compound & case & method & remark & shortest interatomic distance from the Cl atom to a bonded neighbour, C, charge state 0 [Å] & IAO atomic charge of Cl for the defect in charge state 0 [e] \\
\hline
C dangling bond with three Si neighbors and an added Cl atom near the polar 4H-SiC/SiO$_{2}$ interface & in the 4H-SiC, 0.9 Å away from interface 2 with SiO$_{2}$, C face (000-1) & HSE06 hybrid DFT & one site in one model & 1.753 & 0.09 \\